First-principles data

Calculations on Zr2CoSb (zirconium cobalt antimonide) [P21/m] with GGA-PBEsol yield an incompressibility of 132 GPa. Calculations on a 2D form of Pb2SeTe (cell parameters taken from Sn2SeTe) with HSE yield a theoretical band gap of 1.08 eV.